Relaxed structures from a DFT study of Se on Ge's site at the 90° Shockley partial in Ge (Fd-3m)

They can include metastable forms and reference structures, such as a clean host or a free molecule. Learned potentials proposed many of the starting structures, and made any amorphous part.

The defect in the dipole's cell (Ge575Se), relaxed in r2SCAN:
576
Lattice="19.6782 -19.7375 0.0104 21.9969 19.7375 -0.0297 0 0 16.0607" pbc="T T T"
Ge 20.506 -16.857 0.019
Ge 22.787 -16.021 0.015
Ge 15.735 -13.565 0.019
Ge 22.693 -13.564 0.013
Ge 18.053 -12.738 0.019
Ge 24.972 -12.7 0.011
Ge 11.011 -10.291 0.015
Ge 18.017 -10.272 0.014
Ge 24.941 -10.258 0.009
Ge 20.339 -9.454 0.012
Ge 20.366 -6.993 0.01
Ge 27.26 -7.009 0.012
Ge 15.729 -6.155 0.003
Ge 22.688 -6.168 0.011
Ge 29.564 -6.21 0.043
Ge 8.612 -6.142 0.004
Ge 15.831 -3.686 0.002
Ge 22.799 -3.709 0
Ge 3.825 -2.877 0.014
Ge 18.204 -2.877 0.002
Ge 25.137 -2.874 -0.001
Ge 18.521 -0.425 0.006
Ge 1.127 0.415 0.032
Ge 35.529 2.822 0.011
Ge 7.672 2.915 -0.007
Ge 21.153 2.873 -0.006
Ge 14.359 3.019 0.011
Ge 30.629 3.591 0.044
Ge 23.498 3.705 -0.005
Ge 37.831 3.707 0.003
Ge 16.662 3.763 -0.002
Ge 30.657 6.094 0.012
Ge 16.725 6.199 0.003
Ge 23.613 6.166 -0.007
Ge 33.003 6.941 -0.007
Ge 19.029 7.005 -0.006
Ge 25.954 6.977 -0.005
Ge 12.166 9.447 -0.004
Ge 25.984 9.447 -0.008
Ge 19.051 9.453 -0.002
Ge 14.464 10.246 0.026
Ge 21.353 10.281 -0.012
Ge 28.317 10.263 0.005
Ge 21.317 12.738 -0.013
Ge 28.29 12.741 -0.012
Ge 16.728 13.505 -0.013
Ge 23.62 13.566 -0.018
Ge 23.519 16.026 -0.018
Ge 18.891 16.837 -0.016
Ge 29.64 -3.767 0.063
Ge 3.493 -0.414 0.079
Ge 7.948 0.449 0.067
Ge 14.445 12.677 0.073
Ge 31.933 -2.972 0.18
Ge 13.926 0.641 0.269
Ge 32.491 -0.631 0.699
Ge 11.605 0.647 1.297
Ge 34.8 -0.628 1.734
Ge 11.044 2.999 1.836
Ge 12.195 -6.08 1.943
Ge 12.231 -3.577 1.867
Ge 24.335 0.41 1.938
Ge 8.715 7.06 1.939
Ge 17.05 -16.854 2.028
Ge 19.343 -16.015 2.028
Ge 19.234 -13.558 2.023
Ge 26.123 -13.531 2.002
Ge 14.508 -12.791 2.025
Ge 21.536 -12.734 2.019
Ge 14.502 -10.295 2.013
Ge 21.498 -10.278 2.016
Ge 28.377 -10.257 1.989
Ge 16.839 -9.461 2.024
Ge 30.69 -9.505 2.008
Ge 9.839 -9.435 2.025
Ge 23.801 -9.444 2.018
Ge 30.689 -7.087 2.027
Ge 16.871 -6.982 2.022
Ge 23.825 -6.993 2.016
Ge 9.843 -6.926 2.007
Ge 19.216 -6.169 2.019
Ge 26.134 -6.172 2.014
Ge 5.029 -3.687 2.028
Ge 19.327 -3.702 2.019
Ge 26.233 -3.72 2.008
Ge 35.224 -3.017 2.017
Ge 21.676 -2.873 2.009
Ge 7.35 -2.827 2.038
Ge 14.672 -2.814 1.987
Ge 21.965 -0.418 1.986
Ge 28.809 -0.445 1.964
Ge 17.491 0.425 2.036
Ge 39.369 0.42 1.992
Ge 4.265 2.884 2.015
Ge 17.721 2.881 2.01
Ge 24.659 2.863 1.987
Ge 34.178 3.537 2.008
Ge 27.052 3.649 1.987
Ge 20.041 3.707 2.006
Ge 6.51 3.765 1.98
Ge 13.273 3.895 1.994
Ge 27.132 6.13 1.99
Ge 34.164 6.058 1.996
Ge 20.15 6.163 2.001
Ge 13.303 6.299 2.011
Ge 29.493 6.924 2.036
Ge 15.612 7.031 2.012
Ge 22.468 6.996 2
Ge 29.509 9.428 2.009
Ge 15.617 9.457 2.029
Ge 22.502 9.458 1.999
Ge 17.908 10.279 2.007
Ge 24.822 10.283 1.997
Ge 17.871 12.722 2.009
Ge 24.796 12.749 1.993
Ge 20.156 13.556 1.998
Ge 27.115 13.582 1.997
Ge 20.049 16.005 1.991
Ge 22.327 16.848 1.989
Ge 22.017 19.309 2.003
Ge 32.973 -6.285 2.111
Ge 28.538 -2.904 2.053
Ge 15.179 -0.385 2.08
Ge 4.668 0.434 2.085
Ge 31.72 2.77 2.117
Ge 32.964 -3.863 2.18
Ge 7.082 -0.356 2.191
Ge 31.099 0.365 2.424
Ge 11.747 -0.358 3.601
Ge 35.766 0.357 3.836
Ge 11.128 -2.763 3.905
Ge 38.177 -0.439 3.941
Ge 27.656 0.391 3.939
Ge 9.888 3.85 3.859
Ge 9.874 6.272 3.921
Ge 20.514 -16.852 4.034
Ge 22.792 -16.012 4.033
Ge 15.729 -13.582 4.026
Ge 22.689 -13.562 4.027
Ge 18.048 -12.75 4.029
Ge 24.976 -12.732 4.02
Ge 11.007 -10.301 4.026
Ge 18.018 -10.284 4.025
Ge 24.935 -10.29 4.02
Ge 20.34 -9.462 4.024
Ge 27.227 -9.472 4.002
Ge 13.334 -9.427 4.012
Ge 20.369 -7.001 4.021
Ge 27.23 -7.045 4.015
Ge 13.348 -6.923 3.983
Ge 29.539 -6.311 4.022
Ge 22.688 -6.168 4.021
Ge 8.681 -6.054 4.025
Ge 15.709 -6.13 4.027
Ge 29.574 -3.906 4.028
Ge 36.338 -3.774 4.048
Ge 22.794 -3.711 4.013
Ge 15.784 -3.649 4.03
Ge 8.669 -3.534 4.016
Ge 3.795 -2.886 4.027
Ge 18.18 -2.864 4.028
Ge 25.114 -2.882 4.009
Ge 3.474 -0.423 4.034
Ge 25.346 -0.426 3.983
Ge 1.148 0.425 4.012
Ge 20.871 0.417 4.03
Ge 28.165 2.819 4.031
Ge 35.494 2.828 3.986
Ge 14.298 2.909 3.976
Ge 21.168 2.871 4.006
Ge 7.623 3.013 4.013
Ge 16.609 3.712 4.013
Ge 23.515 3.7 3.997
Ge 37.816 3.687 3.997
Ge 16.704 6.164 4.017
Ge 23.626 6.167 3.999
Ge 33.001 6.928 4.014
Ge 19.012 6.984 4.008
Ge 25.969 6.983 3.995
Ge 12.16 7.067 4.015
Ge 19.041 9.435 4.008
Ge 12.156 9.485 4.025
Ge 26.005 9.464 3.996
Ge 14.468 10.24 4.043
Ge 21.343 10.272 4.008
Ge 28.342 10.297 4.009
Ge 21.308 12.728 4.006
Ge 28.339 12.792 3.997
Ge 16.722 13.522 4.026
Ge 23.61 13.555 4
Ge 23.498 16.011 3.997
Ge 18.902 16.849 4.001
Ge 18.501 -0.412 4.082
Ge 14.037 0.449 4.058
Ge 30.648 6.084 4.078
Ge 14.454 12.661 4.081
Ge 31.798 -3.001 4.191
Ge 30.609 3.58 4.153
Ge 8.05 0.624 4.295
Ge 31.242 -0.647 4.725
Ge 10.361 0.637 5.335
Ge 28.92 -0.636 5.746
Ge 39.35 0.412 5.946
Ge 10.924 2.978 5.866
Ge 17.021 -16.863 6.039
Ge 19.323 -16.029 6.041
Ge 19.222 -13.569 6.04
Ge 26.122 -13.515 6.04
Ge 14.555 -12.74 6.035
Ge 21.527 -12.745 6.037
Ge 14.526 -10.262 6.017
Ge 21.487 -10.289 6.034
Ge 28.384 -10.265 6.001
Ge 23.79 -9.462 6.026
Ge 30.682 -9.467 6.04
Ge 9.839 -9.44 6.035
Ge 16.858 -9.447 6.03
Ge 16.886 -6.978 6.024
Ge 23.806 -7.015 6.028
Ge 30.683 -7.047 6.047
Ge 9.844 -6.935 6.027
Ge 19.227 -6.168 6.027
Ge 26.11 -6.206 6.017
Ge 12.191 -6.087 6.007
Ge 26.174 -3.771 6.021
Ge 5.014 -3.71 6.021
Ge 19.337 -3.707 6.022
Ge 12.219 -3.586 5.977
Ge 28.47 -3.011 5.995
Ge 21.682 -2.872 6.023
Ge 35.174 -2.918 6.032
Ge 7.315 -2.823 6.012
Ge 34.899 -0.452 5.958
Ge 21.982 -0.422 6.03
Ge 24.314 0.428 6.01
Ge 4.271 2.897 6.029
Ge 17.707 2.872 6.022
Ge 24.637 2.88 6.016
Ge 13.234 3.741 5.994
Ge 20.038 3.698 6.012
Ge 27.006 3.693 6.015
Ge 34.322 3.669 6.032
Ge 6.521 3.789 6.041
Ge 34.233 6.145 6.018
Ge 13.269 6.186 6.005
Ge 20.147 6.159 6.013
Ge 27.115 6.162 6.013
Ge 8.731 7.041 5.956
Ge 15.577 6.986 6.026
Ge 22.47 6.984 6.009
Ge 15.599 9.425 6.044
Ge 22.503 9.447 6.01
Ge 29.501 9.454 6.024
Ge 17.898 10.246 6.018
Ge 24.823 10.268 6.007
Ge 17.873 12.688 6.016
Ge 24.791 12.734 6.003
Ge 20.15 13.556 6.012
Ge 27.108 13.562 6.003
Ge 20.052 16.014 6.014
Ge 22.334 16.852 6.008
Ge 22.037 19.319 5.983
Ge 32.979 -6.268 6.092
Ge 32.96 -3.848 6.142
Ge 14.63 -2.814 6.064
Ge 6.803 -0.386 6.124
Ge 4.5 0.431 6.065
Ge 17.321 0.429 6.091
Ge 31.998 2.808 6.14
Ge 29.469 6.967 6.051
Ge 14.895 -0.347 6.196
Ge 32.624 0.398 6.433
Ge 10.226 -0.39 7.612
Ge 27.935 0.36 7.835
Ge 10.848 -2.801 7.91
Ge 36.042 0.385 7.931
Ge 9.89 3.838 7.907
Ge 20.506 -16.856 8.049
Ge 22.787 -16.02 8.045
Ge 15.736 -13.564 8.049
Ge 22.693 -13.563 8.043
Ge 18.052 -12.737 8.05
Ge 24.972 -12.699 8.039
Ge 11.011 -10.29 8.045
Ge 18.017 -10.271 8.044
Ge 24.941 -10.257 8.035
Ge 20.339 -9.453 8.042
Ge 13.346 -9.449 8.027
Ge 27.244 -9.444 8.009
Ge 13.376 -6.962 7.999
Ge 20.366 -6.992 8.04
Ge 27.26 -7.006 8.018
Ge 15.729 -6.156 8.034
Ge 22.689 -6.167 8.036
Ge 29.561 -6.198 8.041
Ge 8.613 -6.142 8.034
Ge 29.624 -3.754 8.023
Ge 36.313 -3.796 8.019
Ge 8.525 -3.666 8.021
Ge 15.832 -3.687 8.031
Ge 22.793 -3.707 8.034
Ge 3.827 -2.877 8.045
Ge 18.203 -2.877 8.031
Ge 25.124 -2.866 8.018
Ge 18.522 -0.426 8.036
Ge 25.515 -0.427 7.955
Ge 38.344 -0.434 7.991
Ge 20.853 0.421 8.015
Ge 28.218 2.83 7.98
Ge 35.53 2.823 8.04
Ge 7.673 2.916 8.023
Ge 21.153 2.872 8.024
Ge 14.36 3.018 8.041
Ge 23.498 3.706 8.023
Ge 37.831 3.708 8.034
Ge 16.663 3.763 8.028
Ge 30.658 6.097 8.043
Ge 16.725 6.199 8.032
Ge 23.614 6.166 8.022
Ge 9.866 6.26 7.964
Ge 33.004 6.943 8.023
Ge 12.164 7.034 8.01
Ge 19.03 7.005 8.023
Ge 25.954 6.978 8.025
Ge 25.986 9.447 8.02
Ge 12.161 9.457 8.018
Ge 19.052 9.452 8.027
Ge 21.354 10.281 8.018
Ge 28.318 10.263 8.034
Ge 21.317 12.738 8.017
Ge 28.291 12.741 8.018
Ge 16.725 13.507 8.016
Ge 23.621 13.565 8.013
Ge 23.521 16.025 8.014
Ge 18.888 16.836 8.022
Ge 3.494 -0.414 8.109
Ge 1.128 0.415 8.062
Ge 7.949 0.45 8.097
Ge 30.629 3.595 8.072
Ge 14.462 10.247 8.054
Ge 14.442 12.679 8.081
Ge 31.921 -2.969 8.174
Ge 13.927 0.641 8.299
Ge 32.492 -0.632 8.708
Ge 11.605 0.647 9.327
Ge 34.794 -0.624 9.762
Ge 12.233 -3.576 9.897
Ge 28.47 -2.831 9.942
Ge 11.044 2.999 9.866
Ge 26.123 -13.529 10.031
Ge 21.537 -12.734 10.049
Ge 14.503 -10.294 10.043
Ge 21.498 -10.278 10.045
Ge 28.373 -10.255 10.012
Ge 30.685 -9.504 10.041
Ge 23.802 -9.445 10.045
Ge 30.698 -7.077 10.018
Ge 23.819 -6.995 10.044
Ge 9.844 -6.925 10.037
Ge 19.216 -6.169 10.049
Ge 26.134 -6.182 10.022
Ge 12.196 -6.08 9.973
Ge 19.323 -3.703 10.049
Ge 26.198 -3.731 10.037
Ge 21.669 -2.872 10.039
Ge 14.675 -2.814 10.017
Ge 21.963 -0.418 10.016
Ge 28.814 -0.387 9.989
Ge 24.332 0.416 9.961
Ge 39.37 0.421 10.022
Ge 4.266 2.885 10.045
Ge 17.722 2.881 10.04
Ge 24.66 2.867 10.016
Ge 34.184 3.542 10.037
Ge 20.043 3.707 10.035
Ge 27.052 3.654 10.013
Ge 6.51 3.767 10.01
Ge 13.273 3.895 10.023
Ge 27.134 6.134 10.02
Ge 34.166 6.063 10.026
Ge 20.15 6.163 10.031
Ge 13.302 6.3 10.039
Ge 15.612 7.03 10.041
Ge 22.469 6.996 10.029
Ge 8.716 7.061 9.968
Ge 29.511 9.43 10.039
Ge 22.503 9.457 10.029
Ge 17.909 10.277 10.036
Ge 24.824 10.282 10.026
Ge 17.871 12.72 10.035
Ge 24.797 12.748 10.024
Ge 20.156 13.555 10.028
Ge 27.116 13.582 10.027
Ge 20.05 16.005 10.023
Ge 22.329 16.847 10.021
Ge 22.018 19.309 10.034
Ge 17.051 -16.854 10.059
Ge 19.343 -16.015 10.058
Ge 19.234 -13.558 10.053
Ge 14.509 -12.789 10.056
Ge 16.84 -9.461 10.054
Ge 9.841 -9.433 10.055
Ge 16.872 -6.982 10.053
Ge 32.986 -6.3 10.137
Ge 5.031 -3.687 10.058
Ge 35.209 -3.013 10.054
Ge 7.352 -2.827 10.068
Ge 15.18 -0.385 10.11
Ge 4.669 0.435 10.115
Ge 17.492 0.425 10.066
Ge 31.726 2.782 10.146
Ge 29.495 6.926 10.067
Ge 15.618 9.457 10.054
Ge 32.941 -3.881 10.169
Ge 7.083 -0.356 10.221
Ge 31.116 0.373 10.436
Ge 11.745 -0.358 11.632
Ge 11.129 -2.764 11.935
Ge 35.765 0.359 11.863
Ge 9.888 3.85 11.889
Ge 24.934 -10.285 12.049
Ge 27.236 -9.476 12.033
Ge 13.335 -9.427 12.043
Ge 27.202 -7.039 12.045
Ge 13.349 -6.923 12.014
Ge 22.787 -3.712 12.043
Ge 8.669 -3.534 12.046
Ge 25.106 -2.873 12.037
Ge 25.335 -0.418 12.012
Ge 38.177 -0.438 11.97
Ge 1.149 0.425 12.042
Ge 27.642 0.403 11.964
Ge 35.495 2.831 12.016
Ge 14.298 2.908 12.006
Ge 21.168 2.872 12.038
Ge 7.622 3.014 12.043
Ge 16.609 3.712 12.043
Ge 23.515 3.701 12.028
Ge 37.818 3.688 12.027
Ge 16.704 6.164 12.047
Ge 23.626 6.168 12.03
Ge 9.873 6.272 11.951
Ge 33.002 6.928 12.045
Ge 19.012 6.983 12.038
Ge 25.97 6.982 12.026
Ge 12.16 7.065 12.044
Ge 19.042 9.434 12.038
Ge 26.005 9.462 12.027
Ge 21.343 10.271 12.038
Ge 28.342 10.297 12.039
Ge 21.309 12.727 12.035
Ge 28.339 12.792 12.027
Ge 23.61 13.554 12.03
Ge 23.501 16.011 12.027
Ge 18.899 16.849 12.029
Ge 20.515 -16.851 12.064
Ge 22.794 -16.011 12.064
Ge 15.73 -13.581 12.056
Ge 22.69 -13.56 12.057
Ge 18.05 -12.75 12.059
Ge 24.978 -12.73 12.051
Ge 11.008 -10.3 12.057
Ge 18.019 -10.283 12.055
Ge 20.341 -9.463 12.054
Ge 20.369 -7.001 12.051
Ge 29.557 -6.451 12.076
Ge 22.689 -6.168 12.051
Ge 8.681 -6.055 12.056
Ge 15.71 -6.129 12.058
Se 29.553 -3.918 12.071
Ge 36.332 -3.777 12.077
Ge 15.785 -3.648 12.062
Ge 3.797 -2.886 12.056
Ge 18.18 -2.864 12.059
Ge 3.475 -0.422 12.064
Ge 18.5 -0.411 12.112
Ge 14.037 0.447 12.088
Ge 20.871 0.418 12.06
Ge 28.166 2.83 12.06
Ge 30.649 6.085 12.108
Ge 12.158 9.484 12.054
Ge 14.472 10.232 12.073
Ge 14.464 12.653 12.109
Ge 16.728 13.52 12.055
Ge 31.884 -2.958 12.235
Ge 30.612 3.58 12.184
Ge 8.05 0.625 12.326
Ge 31.228 -0.621 12.752
Ge 10.361 0.637 13.365
Ge 28.919 -0.607 13.767
Ge 10.924 2.978 13.896
Ge 14.526 -10.263 14.048
Ge 28.382 -10.267 14.039
Ge 12.191 -6.088 14.038
Ge 26.158 -3.789 14.039
Ge 12.218 -3.586 14.009
Ge 7.315 -2.823 14.043
Ge 34.9 -0.449 13.987
Ge 24.311 0.429 14.046
Ge 39.351 0.413 13.975
Ge 24.636 2.881 14.047
Ge 13.234 3.74 14.023
Ge 20.038 3.698 14.043
Ge 27.007 3.693 14.05
Ge 34.231 6.143 14.049
Ge 13.27 6.184 14.035
Ge 20.147 6.159 14.044
Ge 27.115 6.161 14.046
Ge 8.731 7.038 13.987
Ge 22.47 6.984 14.04
Ge 22.502 9.447 14.041
Ge 17.9 10.244 14.048
Ge 24.824 10.267 14.038
Ge 17.875 12.686 14.048
Ge 24.791 12.733 14.034
Ge 20.151 13.556 14.042
Ge 27.108 13.562 14.034
Ge 20.054 16.013 14.04
Ge 22.335 16.853 14.035
Ge 22.037 19.319 14.012
Ge 17.022 -16.862 14.069
Ge 19.324 -16.028 14.072
Ge 19.223 -13.568 14.07
Ge 26.121 -13.515 14.072
Ge 14.555 -12.742 14.065
Ge 21.528 -12.745 14.068
Ge 21.488 -10.289 14.065
Ge 23.791 -9.464 14.059
Ge 30.685 -9.485 14.073
Ge 9.839 -9.441 14.066
Ge 16.858 -9.447 14.06
Ge 30.708 -7.061 14.13
Ge 16.886 -6.978 14.055
Ge 23.8 -7.017 14.061
Ge 9.843 -6.935 14.059
Ge 33.002 -6.285 14.127
Ge 19.228 -6.168 14.058
Ge 26.112 -6.223 14.068
Ge 5.014 -3.709 14.051
Ge 19.337 -3.707 14.054
Ge 21.682 -2.873 14.055
Ge 35.17 -2.915 14.056
Ge 14.63 -2.815 14.096
Ge 21.979 -0.421 14.062
Ge 4.5 0.431 14.096
Ge 17.321 0.429 14.122
Ge 4.271 2.897 14.059
Ge 17.707 2.873 14.053
Ge 34.321 3.665 14.062
Ge 6.521 3.789 14.072
Ge 15.577 6.984 14.057
Ge 29.469 6.966 14.082
Ge 15.601 9.423 14.078
Ge 29.5 9.454 14.055
Ge 32.956 -3.867 14.214
Ge 28.435 -2.954 14.163
Ge 6.803 -0.386 14.154
Ge 14.895 -0.347 14.227
Ge 31.996 2.803 14.171
Ge 32.628 0.391 14.482
Ge 10.225 -0.39 15.643
Ge 10.846 -2.801 15.942
Ge 27.934 0.352 15.893
Ge 9.889 3.837 15.938
Ge 27.244 -9.448 16.047
Ge 13.375 -6.962 16.03
Ge 36.319 -3.798 16.046
Ge 25.513 -0.434 15.987
Ge 38.345 -0.434 16.019
Ge 20.853 0.422 16.047
Ge 36.042 0.384 15.964
Ge 28.218 2.826 16.012
Ge 9.866 6.258 15.997
Ge 12.165 7.028 16.04
Ge 13.346 -9.449 16.058
Ge 8.524 -3.665 16.052
